In the lab, WTe2 (Pmn21) shows a formation enthalpy of -38 kJ/mol (single crystal, 298.15 K, fluorine combustion calorimetry). r²SCAN+rVV10 predicts that WTe2 in C2/m has a ΔHf of -0.11 eV atom⁻¹.

r²SCAN+U gives CsCoRu2O8 in R-3 a ΔHf of -1.17 eV atom⁻¹.

DFT-r2SCAN predicts that MgPtZn in P-6m2 has a ΔHf of -0.63 eV atom⁻¹.

r²SCAN+U gives Ba2Cu4Te4O11Cl4 in P-1 a ΔHf of -1.50 eV atom⁻¹.

r²SCAN+rVV10 predicts that Fr2AgAlCl6 in Fm-3m has a ΔHf of -1.86 eV atom⁻¹.

DFT-r2SCAN gives MgAg2Zn2 in C2/m a ΔHf of -0.09 eV atom⁻¹.

r²SCAN+rVV10 predicts that Rb2GdCl5 in Pnma has a ΔHf of -2.56 eV atom⁻¹.

DFT-r2SCAN gives AcPd4Al in Cmmm a ΔHf of -0.88 eV atom⁻¹.